We ran r²SCAN on tetragonal CrNb$_3$W$_4$ (space group P4/mmm) and found that its formation enthalpy is 0.1 eV/atom.

We ran r²SCAN on hexagonal Al$_3$AuSi$_2$Zr$_3$ (space group P$\bar{6}$2m) and found that its formation enthalpy is -0.7 eV/atom.

When orthorhombic Ni$_4$Si$_4$Y$_3$ (space group Immm) is calculated with r²SCAN, the Bader volume averaged over Y sites is 14.8 Å3, the Bader volume averaged over Ni sites is 16.2 Å3 and the Bader volume averaged over Si sites is 18.1 Å3.

We ran r²SCAN on hexagonal CuIn$_3$La$_3$Rh$_2$ (space group P$\bar{6}$2m) and found that its modulus of rigidity is 27.8 GPa, its modulus of elasticity in tension is 75.0 GPa, its Poisson ratio (ν) is 0.35, its mass density is 8.22 g cm⁻³, its B is 80.7 GPa and its universal anisotropy factor A$_U$ is 0.90.

We ran r²SCAN on cubic AgSnSr$_2$ (space group Fm$\bar{3}$m) and found that its Bader volume averaged over Sr sites is 21.1 Å3, its Bader volume averaged over Ag sites is 35.2 Å3 and its Bader volume averaged over Sn sites is 47.9 Å3.

When hexagonal HfNi$_2$Si (space group P6$_3$/mmc) is calculated with r²SCAN, the intensity reflection coefficient at 450 nm is 41 %, the intensity reflection coefficient at 550 nm is 42 %, the intensity reflection coefficient at 633 nm is 40 % and the intensity reflection coefficient at 650 nm is 42 %.

When Th3P4-type As$_4$Pa$_3$ is calculated with r²SCAN, the Pa 6d PDOS at E$_F$ (states/eV/Pa atom) is 0.38, the Pa 5f PDOS at E$_F$ (states/eV/Pa atom) is 2.58, the As 4s PDOS at E$_F$ (states/eV/As atom) is 0.002 and the As 4p PDOS at E$_F$ (states/eV/As atom) is 0.038.

We ran r²SCAN+U on MgMn3TiO8 (space group Cm) and found that its maximum spin moment within an atomic sphere is 3.31 μB.